Calculated properties

When an O atom (bonded to 3 Ga; 2.74 Å from the defect) at an O vacancy holding one H (charge -1; as H on metal; the missing O was bonded to 3 Ga; nearest metals Ga at 1.6 Å, Ga at 2.1 Å, Ga at 2.9 Å, In at 3.1 Å and In at 3.4 Å) in amorphous In-Ga oxide (In:Ga = 1:2) is calculated with LAK on r2SCAN geometries (remark: such values missed their lab check; a learned potential made the glass; metals trap two of the electrons, and in HSE06 such forms are almost never as stable as charge +1; includes a lasting rearrangement of the glass), the oxygen-17 quadrupolar coupling C_Q is 6.34 MHz.
We ran ωB97M-V/C-PCM//B3LYP-D4 on the aqueous oxidation of the Si-H bond of SiH(NH2)2-H (a cluster model of hydrogen-rich nitride or polysilazane) by H2O2 (3 further explicit waters, etchant at 1 mol/L, multistep oxidation) (remark: this method missed its lab check) and found that its effective activation Gibbs energy at 25 °C (maximum rise above the lowest preceding minimum, reactants included) is 70.3 kJ mol⁻¹ and its per-bond log10 TST rate (rate in s⁻¹) for 1 M etchant at T = 25 °C is 0.5.
When 4H-SiC (P63mc) doped with magnesium to 3.0×10²¹ cm⁻³ (6.25% of the silicon sites) (dopants: neutral and periodic, site: quasi-cubic, neighbors: 4 C, lattice: undoped r2SCAN, site symmetry: 3m, SOC: off) is calculated with LAK on r2SCAN geometries (remark: not checked against measurements; another form is close in energy, and other methods may prefer it; the valence band edge is ill-defined), the calculated average energy of the lowest minority-spin dopant band in the gap above the VB edge is 0.71 eV, the calculated E_min(IB, minority spin) − E_VBM for the lowest in-gap impurity band is 0.33 eV, the calculated E_IB,top − E_VBM for the lowest minority-spin in-gap impurity band is 1.58 eV, the occupied fraction of the lowest minority-spin defect band inside the band gap is 1.0 %, the PDOS weight on Mg of the lowest minority-spin in-gap impurity state is 9 % and the contribution from atoms neighbouring the Mg impurity to the lowest-lying minority-spin defect band in the gap is 62 %.
When SiCl4* dissociation to SiCl3* and Cl* on the Co/Si-terminated CoSi(100) surface at a preadsorbed CO coverage of 3.4 nm⁻² (A = 1.17 nm²) is calculated with rev-vdW-DF2 (remark: DFT didn't follow the whole path), the breaking Si-Cl bond distance at the TS is 2.18 angstrom, the modulus of the imaginary harmonic frequency of the transition structure on a rigid slab is 109 1/cm, the net atomic Bader charges summed over the adsorbate in the transition state is -0.17 e and the ZPE difference between transition state and initial state is -0.03 eV.
When the Be–Sn complex (Be(In)–Sn(In)) in indium(III) phosphide (InP) (in the q = 0 charge state) is calculated with r²SCAN (remark: such values missed their lab check, which had only other elements; one k-point can split like atoms by about 0.3 eV), the In 3d binding-energy shift from the defect-free crystal in the initial-state approximation (average of 2 atoms 5.4 Å from the defect center) is -0.07 eV, the initial-state ΔBE(In 3d) vs. defect-free crystal (single atom at r = 6.1 Å from defect center) is -0.05 eV and the initial-state ΔBE(In 3d) vs. defect-free crystal (single atom at r = 6.3 Å from defect center) is 0.17 eV.
When Ru(Me-amd)(CO)2 adsorbed on Ru(10-15) precovered with 23.6 B per nm² (1.69 nm² cell, Me-amd: N,N'-dimethylacetamidinate) is calculated with rev-vdW-DF2 (remark: this method missed its lab check on clean surfaces; the search may have missed a lower arrangement of the layer), the formation energy w.r.t. Ru(s) + CH4(g) + NH3(g) + H2O(g) + H2(g) is 4.16 eV.
We ran r²SCAN on an O atom (bonded to 1 In, 1 Ga and 1 Zn; 2.54 Å from the defect) at an O vacancy holding one H (charge +1; as H on metal; the missing O was bonded to 2 In, 1 Ga and 1 Zn; nearest metals Ga at 1.9 Å, Zn at 2.1 Å, In at 2.3 Å, In at 2.7 Å and In at 3.2 Å) in amorphous In-Ga-Zn oxide (In:Ga:Zn = 3:2:1) (remark: such values missed their lab check; a learned potential made the glass) and found that its oxygen-17 quadrupolar coupling C_Q is 2.52 MHz and its EFG asymmetry parameter η is 0.82.
We ran PBE0-D3(BJ)//ωB97X-D3(BJ) on the gas-phase dissociative electron attachment e⁻ + Si(OMe)3(dmae) → Si(OMe)3 + dmae⁻ (dmae: 2-dimethylaminoethoxo) (remark: not checked against measurements) and found that its minimum energy thermochemically required for the reaction at 0 K is 3.40 eV.
We ran HSE06 on r2SCAN geometries on a Zn atom (bonded to 5 O; 3.77 Å from the defect) at an O vacancy (charge +2; the missing O was bonded to 2 In, 1 Ga and 1 Zn; nearest metals Zn at 2.2 Å, In at 2.3 Å, In at 2.3 Å, Ga at 2.9 Å and Ga at 3.2 Å) in a-In–Ga–Zn–O with cation ratio In:Ga:Zn = 1:3:2 (remark: such values missed their lab check; a learned potential made the glass) and found that its C_Q(⁶⁷Zn) is 25.2 MHz.
We ran PBEsol ΔSCF on r2SCAN+rVV10 geometries on an F atom (bonded to 2 Hf of the surface; F-surface Hf 2.04 to 2.53 Å) of the adsorbed product of the step WF5* → WF4* + F* (earlier: WF6 dissociates at its bond to F) on bare m-HfO2(-111) surface (adsorbed at an areal density of 0.76/nm²) (remark: not checked against measurements; the product may have lower forms) and found that its F 1s XPS chemical shift referenced to the F atom bonded to W in the free WF6 molecule is -4.03 eV.
When Zr(C2O4)(OH)(H2O)4⁺ (aq) (pentagonal bipyramidal, singlet, ligand bound by 2 carboxyl O; ligand, in any protonation state: oxalate) is calculated with ωB97M-V/SMD//B3LYP-D4 with 12 explicit outer waters, the intrinsic atomic orbital charge summed over the explicit outer waters is 0.55 e.
When the 108 O atoms in amorphous Ga2O3 (defect-free, quenched sample 6) is calculated with r²SCAN (remark: not checked against measurements; a learned potential made the glass), the average initial-state O 1s binding energy shift of the 4 atoms coordinated by 2 Ga, relative to the average over all O atoms is -0.83 eV, the average initial-state O 1s binding energy shift of the 97 atoms coordinated by 3 Ga, relative to the average over all O atoms is 0.01 eV and the average initial-state O 1s binding energy shift of the 7 atoms coordinated by 4 Ga, relative to the average over all O atoms is 0.30 eV.
We ran rev-vdW-DF2 on an ordered monolayer of the carboxylic acid C5H10O2 (R-COOH → RCOO* + ½ H2, R = butyl) on clean θ-TaN(0001) slab terminated in Ta (3.84 × 10¹⁴ molecules/cm², 2 per cell) (remark: this kind of calculation missed its lab check; such tilts were far too large; a carboxylate has bent over, and binds through its carbon too) and found that its average tail tilt angle from the surface normal is 47.5 deg.
We ran optB88-vdW//rev-vdW-DF2 on SiI2N(CH3)2(ads) → SiIN(CH3)2(ads) + I(ads) on C54-TiSi2(131) (Si/Ti termination, a < b < c) (remark: not checked against measurements; an adsorbate has partly split; a bond is so stretched that an adsorbate may be little more than its pieces) and found that its energy change of the surface reaction, each species adsorbed on its own is -1.30 eV.
When the C_Si defect near the polar-face SiO2/4H-SiC interface (5.2 Å from the C-face 4H-SiC (000-1) interface (interface 2) into the amorphous SiO2, bonded to 4 O) is calculated with TASK (remark: one site in one model; one charge is only metastable; the same calculation in HSE06 missed its lab check), the +1/0 trap level above the valence band edge of 4H-SiC is -0.77 eV and the 0/-1 trap level above the valence band edge of 4H-SiC is 4.61 eV.
When interstitial Br in α-quartz GeO2 (P3121) (in the lowest form on its migration path) is calculated with r²SCAN (remark: a rival form or path lies close; not checked against measurements), the V_rel (q = -1, E_F = VBM) is 44.4 Å³ and the defect relaxation volume in charge state -1 at E_F = E_CBM is 37.7 Å³.